First-principles data

When ordered Cd0.4Zn0.6Te [I-4m2] (+3.6% shear deformation between [100] and [001]) is calculated with GGA-PBEsol, the lowest optical-branch frequency at the BZ center (negative for an imaginary mode) is 31.91 1/cm.
We ran PET-OMAD-S (machine-learned potential) on Y2O2Te [I4/mmm] and found that its second-order elastic constant C44 is 8.11 GPa, its Poisson's ratio (Hill) is 0.259, its longitudinal wave speed cL in a polycrystal is 4.831 km s⁻¹, its S-wave velocity of the polycrystalline material is 2.756 km s⁻¹ and its θD from the mean sound velocity is 345.8 K.